Calculated properties

CHGNet 0.3.0 (machine-learned potential) predicts that the (110) surface of Hf2VRh (P4/mmm) (4.5 Å film) has a surface energy σ of 1.26 J m-2. rVV10 predicts that a sheet of WTe2 (R3m) (4 layers) (remark: doubtful) has an ionization potential of 4.84 eV. PBEsol predicts that the hcp copper (0001) surface (d_slab = 6.2 Å) (remark: doubtful) has a density of states within about 0.2 eV of the Fermi energy of 0.359 states/eV per atom. PBEsol gives N substituting for C (site 5 of 5) in MoSi4C5 (P3m1) (5% N) a density of states within about 0.4 eV of the Fermi energy of 0.253 states/eV per atom. optB86b-vdW predicts that the monoclinic Co4Pd3 (100) surface (C2/m, no. 12) (d_slab = 15.6 Å) (remark: doubtful: it includes the strain energy of another functional's geometry) has a surface energy σ of 2.30 J m-2. LDA predicts that a free-standing 2D crystal of rhombohedral bismuth selenide (R-3m, no. 166) (N = 3 layers) has an ionization potential of 5.61 eV. PBEsol predicts that a neutral titanium vacancy (next to 10 Al and 2 Ti) in orthorhombic Al5NbTi2 (Pmm2, no. 25) (32 atoms per supercell, pure elements as reference) has a defect formation enthalpy ΔHf of 2.02 eV. PBE gives cubic ordered Si0.375Ge0.625 (P-43m, no. 215) a G_VRH of 52.93 GPa, a VRH Young's modulus of 127.2 GPa, a ΔE_mix vs. Fd-3m Si and Fd-3m Ge of 26.67 meV/atom, a Poisson's ratio (Voigt–Reuss–Hill average) of 0.202, a Vickers hardness (empirical model) of 7.992 GPa and a polycrystalline longitudinal elastic wave velocity vl of 5.861 km/s. r2SCAN gives a substitutional copper impurity at the silicon site (next to 3 Ni and 6 Pd) in trigonal NiPdSi (P31m, no. 157) (site fraction 1/9) a substitution energy E_sub of 1.79 eV. HSE06@PBE predicts that the B1 magnesium sulfide (001) surface (d_slab = 5.2 Å) has an ionization potential of 6.45 eV. PBEsol gives the (11-20) surface of NiCo2Si6 (P-3m1) (3.8 Å film) a surface energy σ of 1.79 J m-2. HSE06@PBE gives a free-standing 2D crystal of rhombohedral ordered In0.5Ga0.5S (R3m, no. 160) (N = 2 layers) a theoretical bandgap of 2.25 eV. PBEsol predicts that a substitutional gallium impurity at the germanium site in natisite-type GeLi2O5Ti (site fraction 1/4) has a theoretical largest spacing between adjacent energy levels near the Fermi level of 3.728 eV and a theoretical E_LUMO − E_HOMO of 0.000 eV. r2SCAN predicts that BaSrHfSnO6 (P2/m) has an average distance from Sn to its 6 nearest neighbors of 2.058 Å and an average distance from Hf to its 6 nearest neighbors of 2.062 Å. PBEsol gives the germanium (001) surface (hydrogen-terminated film, 17.3 Å thick) a CBM depth below vacuum of 4.07 eV. PET-OMat-S (machine-learned potential) gives tetragonal C3NNb2Ti2 (I4/mmm, no. 139) a G_VRH of 171.9 GPa, a VRH Young's modulus of 427.0 GPa, a frequency of the highest optical mode at Γ in the computed cell of 696.5 cm^-1 and a formation energy referenced to the P4/mmm phases of TiNbN2 and TiNbC2 of -38.01 meV/atom.